DFT results

HISS gives an O monovacancy in monoclinic HfO<sub>2</sub> [P2<sub>1</sub>/c] (O sublattice position coordinated by 3 Hf atoms, mean separation 2.08 Å, total spin magnetization 1 μB (charge state +1), 0 μB (charge state 0), metastable state of the 0 defect) a ΔQ in the one-dimensional configuration coordinate diagram (+1/0) of 3.43 amu^½ Å and a maximum displacement of any atom between the q = +1 and q = 0 geometries of 0.17 Å.

r²SCAN gives a N monovacancy in beta-Si<sub>3</sub>N<sub>4</sub> [P6<sub>3</sub>/m] (N sublattice position coordinated by 3 Si atoms, mean separation 1.74 Å, total spin magnetization 0 μB (charge state -1), 1 μB (charge state -2), metastable state of the -2 defect) a ΔQ in the one-dimensional configuration coordinate diagram (-1/-2) of 1.25 amu^½ Å and a maximum displacement of any atom between the q = -1 and q = -2 geometries of 0.17 Å.

DD-r2SCAN predicts that substitutional Au neighboring substitutional Te in Si (spin magnetic moments of 2 and 1 μB in charge states +1 and 0, respectively) (remark: the spin is unsure) has a ΔQ in the one-dimensional configuration coordinate diagram (+1/0) of 2.50 amu^½ Å and a maximum displacement of any atom between the q = +1 and q = 0 geometries of 0.13 Å.

HISS gives N incorporated on the O sublattice in low quartz (SiO<sub>2</sub>) (spin magnetic moments of 1 and 0 μB in charge states 0 and -1, respectively) a ΔQ in the one-dimensional configuration coordinate diagram (0/-1) of 1.69 amu^½ Å and a maximum displacement of any atom between the q = 0 and q = -1 geometries of 0.14 Å.

HSE06 gives Re incorporated on the Ga sublattice in GaN (spin magnetic moments of 2 and 1 μB in charge states +2 and +1, respectively) a ΔQ in the one-dimensional configuration coordinate diagram (+2/+1) of 2.05 amu^½ Å and a maximum displacement of any atom between the q = +2 and q = +1 geometries of 0.12 Å.

HSE06 gives P on C's site next to a vacancy of Si in 4H-SiC [P63mc] (on the hexagonal site of Si and the quasi-cubic site of C, net spin 1 μB at charge 0 and 0 μB at charge -1) (remark: the same atoms are lower as another defect; the spin is unsure; it has rearranged away from the named sites; one charge would lose its carrier to a band) a ΔQ in the one-dimensional configuration coordinate diagram (0/-1) of 6.56 amu^½ Å and a maximum displacement of any atom between the q = 0 and q = -1 geometries of 0.92 Å.